Q: What does transition-state theory on RPBE//r²SCAN+rVV10 give for the reaction AsH3(g) → AsH2* + H* (dissociative adsorption; AsH2 goes to the Si atom and H to the P atom) at the two atoms of one dimer (bare Si and bare P) on clean Si(001)-2×1 (2.36 nm² cell) (remark: r2SCAN+rVV10 missed its lab check on barriers; the adsorbed state is at another site)?
A: The lg(k/s⁻¹), adsorbed state → TS, at 400 °C is 7.0, the lg(k/s⁻¹), adsorbed state → TS, at 600 °C is 8.4 and the lg(k/s⁻¹), adsorbed state → TS, at 800 °C is 9.3.

Task: estimate the r²SCAN ΔSCF on r²SCAN+rVV10 geometries result for a Hf atom (in C9H24HfN3O3; bonded to 3 N, and to 2 O of the surface) of the adsorbed product of the step O-Hf(NEtMe)3* + O3 → O-Hf(NEtMe)2(NMeCHMe-OOOH)* (earlier: Hf(NEtMe)4 binds at O-H and loses NEtMe as HNEtMe) on α-cristobalite SiO₂(101) slab with single (Q3) silanols at a coverage of 4.9 nm⁻² (areal coverage of 0.61 per square nanometer) (remark: not checked against measurements; the product may have lower forms; less sure for a transition metal in a compound).
Answer: Hf 4f7/2 XPS chemical shift vs. Hf bonded to 4 N in TEMAHf vapor 0.83 eV, initial-state part of the Hf 4f7/2 shift (relative to Hf bonded to 4 N in gaseous Hf(NEtMe)4) 1.26 eV and final-state (screening) part of the Hf 4f7/2 shift (relative to Hf bonded to 4 N in gaseous Hf(NEtMe)4) -0.43 eV